Al at the symmetric Σ17 [001] tilt grain boundary with (530) boundary plane in bcc Mo (most compressed Mo substitutional site, solute coverage 1/0.87 nm⁻²) was studied in r2SCAN (remark: this method missed its lab check), where its segregation energy from substitutional solution in bulk molybdenum (negative when the solute is bound) equals -0.02 eV.
the first intermediate in the aqueous oxidation of the Si-Si bond of SiH2(OH)-SiH2OH (a cluster model of silicon) by H2O2 (3 further explicit waters, etchant at 1 mol/L, multistep oxidation; at this point: adduct) was studied in ωB97M-V/SMD//B3LYP-D4, where its Wiberg bond order (WBO) of the silicon–silicon bond to the leaving group equals 0.90, its partial charge on the central Si from IAO population analysis equals 0.88 e and its IAO atomic charge on the departing Si atom equals 0.70 e.